DFT results

formula, symmetry, theory, CrPt3–CrPd3 mixing energy (Pm-3m endmembers as reference) [meV atom⁻¹]
CrPdPt2, P4/mmm, MACE-MPA-0 (machine-learned potential), -15.42